Calculated properties

With DFT-HSE06, we obtain for Cu2CdGeSe2S2 (space group P1) (remark: doubtful: it includes the strain energy of another functional's geometry) an energy of mixing from Cu2CdGeSe4 and Cu2CdGeS4 in the I-4 structure of 3.914 meV/atom.